When an O atom (bonded to 2 Ga and 1 Zn at 1.81 to 1.96 Å) in amorphous InGaZnO4 (defect-free, quenched sample 3) is calculated with r²SCAN (remark: such values missed their lab check; a learned potential made the glass), the oxygen-17 quadrupolar coupling C_Q is 5.86 MHz and the electric field gradient asymmetry parameter is 0.35.